First-principles data

crystal & symmetry & system & method & remark & result & experiment \\
\hline
the gas-phase dissociative ionization e⁻ + 4-NCC6H4NH2 → C6H6N (SMILES Nc1cc[c]cc1) + CN⁺ + 2 e⁻ & - & parent molecule: 4-aminobenzonitrile & CCSD(T)//ωB97X-D3(BJ) & - & thermochemical threshold energy at 0 K 19.85 eV & - \\
the third transition state in the aqueous cleavage of the Si-H bond of Si(GeH3)(SiH3)(OH)-H (a cluster model of SiGe) by F⁻ & - & 3 further explicit waters, etchant at 1 mol/L, associative path; at this point: 2 H transfers & B3LYP-D4/C-PCM & - & Si-H distance (bond to the leaving group) 4.335 Å; magnitude of the imaginary frequency 1219 cm-1 & - \\
Ga$_{2}$O$_{3}$ in the amorphous phase & - & O atom (bonded to 4 Ga; 3.16 Å from the defect) at an O vacancy holding one H (charge -1; as H on metal; the missing O was bonded to 3 Ga; nearest metals Ga at 1.7 Å, Ga at 1.9 Å, Ga at 2.3 Å, Ga at 3.4 Å and Ga at 3.6 Å) & r2SCAN & not checked against measurements; a learned potential made the glass; metals trap two of the electrons, and in HSE06 such forms are almost never as stable as charge +1; without the cell's charged background, about 0.2 eV higher per unit of positive charge; with the core hole its sign may differ & initial-state O 1s binding-energy shift (relative to its element's mean in the defect-free film) -0.02 eV; initial-state O 1s binding-energy shift (relative to the same atom without the defect) -0.32 eV & - \\
gas-phase reaction WCl5 + H2O → WCl4(OH) + HCl & - & - & CCSD(T)//PBE0-D3(BJ) & not checked against measurements; spin-orbit coupling is treated only roughly & reaction enthalpy at 298 K -11.6 kJ/mol & - \\
an isolated pair of neutral O and Pb atoms & - & lowest electronic state found, relative to the separate atoms & scalar-relativistic r²SCAN & not checked against measurements & interaction energy (0.2 Å apart) 10299.2 eV; interaction energy (0.25 Å apart) 6404.5 eV; interaction energy (0.3 Å apart) 4144.3 eV; interaction energy (0.35 Å apart) 2797.6 eV; interaction energy (0.4 Å apart) 1963.9 eV; interaction energy (0.45 Å apart) 1418.0 eV & - \\
sinoite (Si$_{2}$N$_{2}$O) & - & H interstitial next to Al incorporated on the Si sublattice, charge -1, spin 1/2, about C1 symmetry, nucleus: Si with 1 O at 1.62 Å and 3 N at 1.71 to 1.73 Å, 2.89 Å from the atom with the most spin & HSE06 & this charge is never the stable one & net spin on the atom (in its Voronoi cell) -0.001 electrons; net p spin on the atom (in its PAW sphere) -0.001 electrons & - \\
magnesium- and hafnium-codoped wurtzite Al$_{0.67}$Sc$_{0.33}$N, with 8.33% and 8.33% of cation sites occupied, respectively & - & stress-free, Al$_{24}$Sc$_{16}$Hf$_{4}$Mg$_{4}$N$_{48}$ SQS supercell, one configuration & r²SCAN+rVV10 & - & static permittivity perpendicular to c (at fixed strain) 9.80; static permittivity along c (at fixed strain) 15.83 & - \\
WSe$_{2}$ multilayer with 3 layers ordered AbA, CaC, AbA from bottom to top & - & stacking order: bottom → top, anions: uppercase & HSE06-D3(BJ) on r²SCAN+rVV10 geometries & not checked against measurements & electrostatic potential step (vacuum above minus below) 0.0 mV; out-of-plane 2D polarization (positive upward) 0.000 pC/m & - \\
hexagonal GaN & - & N self-interstitial next to Al incorporated on the Ga sublattice, charge +2, spin 1/2, about C1 symmetry, nucleus: Ga with 4 N at 1.88 to 2.12 Å, 2.62 Å from the atom with the most spin & r²SCAN on HSE06 geometries & the isotropic part lacks core polarization; in a test radical the isotropic part was over 25% off the all-electron value & isotropic ⁶⁹Ga hyperfine coupling a 52.9 MHz; axial ⁶⁹Ga hyperfine coupling b (A∥ = a + 2b) 13.0 MHz & - \\
W$_{3}$O$_{8}$ & Pbam, no. 55 & - & r²SCAN+rVV10//rev-vdW-DF2 & not checked against measurements & energy of formation -2.3 eV/atom & W3O8 (phase not stated): formation enthalpy = -2270 kJ/mol \\
Co_2 supported on non-terminated Ge(100) with a p(2×2) buckled-dimer structure & - & lowest energy found, reactions with the surface allowed & r²SCAN+rVV10 & this method missed its lab check; an atom lies within the surface; it reacts with the surface, and a lower structure may well be missing; the reference is hcp Co, though this method puts fcc lower & energy per atom relative to the bulk metal 0.92 eV & - \\
indium zinc oxide (amorphous, 1 In per 1 Zn) & - & O atom (neighbours Zn at 1.92 Å (which has 4 O), Zn at 2.02 Å (4 O), Zn at 2.07 Å (4 O), In at 2.16 Å (5 O)), defect-free, melt-quenched sample 1 & r2SCAN & not checked against measurements; a learned potential made the glass & initial-state O 1s binding-energy shift (relative to its element's mean in the defect-free film) 0.38 eV & - \\